DFT results

HgSn<sub>2</sub>ZnS<sub>4</sub> (No. 12) / HSE06 hybrid DFT / computed band gap: 1.10 eV
SrLaAsS (No. 160), +5.4% shear, axes [11-20] and [0001] / M06-SX / computed band gap: 1.32 eV
MgScGaO4 (Imma) / evGW0@r2SCAN / computed band gap: 5.77 eV
Cd<sub>4</sub>SnSb (No. 123), fixed Mg<sub>4</sub>SnSb cell / DFT (PBEsol) / computed band gap: 0.00 eV
La2AuGe (Fm-3m) / r2SCAN meta-GGA / computed band gap: 0.00 eV
Na2Hf2O5 (C2/m) / r2SCAN meta-GGA / computed band gap: 4.08 eV
Ba<sub>2</sub>SrCd<sub>2</sub> (No. 164), fixed Ba<sub>2</sub>SrIn<sub>2</sub> cell / DFT-LDA / computed band gap: 0.00 eV
Cs2OsO2Cl4 (C2/m) / BEEF-vdW / computed band gap: 1.72 eV